| compound | case | functional | remark | shift of the vacuum level from the unmodified surface, relative to the potential deep in the slab [eV] |
|---|---|---|---|---|
| N-covered Si(100) at 13.5 N atoms/nm², starting from the clean p(2×2) buckled-dimer surface | A = 1.18 nm² per surface cell | r2SCAN+rVV10 | a rebuilt layer, which a real surface needn't reach; this method missed its lab check on level shifts | -0.35 |
| diamond(111), with one H on each top C atom, after replacing 4.6 H per nm² by F | 0.88 nm² cell | rev-vdW-DF2//r2SCAN+rVV10 | r2SCAN+rVV10 missed its lab check on level shifts | 1.24 |
| (10-10) face of beta-Si3N4, initially unpassivated, after 0.8 N per square nanometer are each substituted with 3 Br | A = 1.32 nm² per surface cell | r2SCAN+rVV10 | a rebuilt layer, which a real surface needn't reach | -0.11 |
| Br-substituted anatase TiO2(001), with 7.0 O/nm² of the initially bare surface replaced by 2 Br per O | A = 1.28 nm² per surface cell | RPBE//r2SCAN+rVV10 | a rebuilt layer, which a real surface needn't reach; the starting surface has a lower form | 0.94 |
| rearranged configuration of clean monoclinic ZrO2(001) after F-for-O substitution (0.9 O nm⁻², 2 F per O) | A = 1.07 nm² per surface cell | RPBE//r2SCAN+rVV10 | a rebuilt layer, which a real surface needn't reach | -0.06 |
| 7.5 HBr nm⁻² on initially bare 4H-SiC(11-20) | A = 1.07 nm² per surface cell | r2SCAN+rVV10 | this method missed its lab check on level shifts | 0.35 |
| surface formed by adsorbing HCl on bare rutile GeO2(110) at an areal density of 0.9 nm⁻² | A = 1.07 nm² per surface cell | HSE06//r2SCAN+rVV10 | sensitive to the slab's thickness | -0.13 |
| rutile SnO2 (110), bare to start, with adsorbed H at 4.7 per nm² | A = 1.29 nm² per surface cell | r2SCAN+rVV10 | a rebuilt layer, which a real surface needn't reach; electrons probably enter the slab's conduction band, so it's sensitive to the cell and method; sensitive to the slab's thickness | -2.04 |
| pristine m-WO3(001) after substitution of S for 1.8 O/nm² | A = 1.08 nm² per surface cell | r2SCAN+rVV10 | - | -0.43 |
| fluorinated MgO(111) (13.1 nm⁻² bridging F) after adsorption of 8.7 nm⁻² HF | A = 0.92 nm² per surface cell | RPBE//r2SCAN+rVV10 | a rebuilt layer, which a real surface needn't reach | -1.32 |
| initially bare amorphous InGaZnO4, after adsorbing 6.0 HBr per nm² | 1.16 nm² cell | r2SCAN+rVV10 | a rebuilt layer, which a real surface needn't reach; one patch of a glass that a learned potential made | 0.22 |
| monolayer Cl-terminated Ge(111) (one Cl per top Ge atom) after uptake of a further 1.6 Cl atoms per nm² | A = 1.25 nm² per surface cell | RPBE//r2SCAN+rVV10 | a rebuilt layer, which a real surface needn't reach; r2SCAN+rVV10 missed its lab check on level shifts | 0.13 |
| GaN(10-10), with one F on each top Ga and one H on each top N, after adsorbing 2.0 HF per nm² | 0.99 nm² cell | HSE06//r2SCAN+rVV10 | - | 0.15 |
| initially bare tetragonal SrTiO3(001), SrO-ended, after replacing 0.8 O per nm² by 2 Br each | 1.21 nm² cell | r2SCAN+rVV10 | - | 1.86 |
| initially clean In0.5Ga0.5As(110) after adsorption of 16.5 Cl atoms per nm² | A = 1.46 nm² per surface cell | HSE06//r2SCAN+rVV10 | a rebuilt layer, which a real surface needn't reach; r2SCAN+rVV10 missed its lab check on level shifts; the alloy is an ordered stand-in | 2.06 |
| initially clean InP(110) after adsorption of 10.9 Cl atoms per nm² | A = 1.47 nm² per surface cell | rev-vdW-DF2//r2SCAN+rVV10 | a rebuilt layer, which a real surface needn't reach; r2SCAN+rVV10 missed its lab check on level shifts | 1.21 |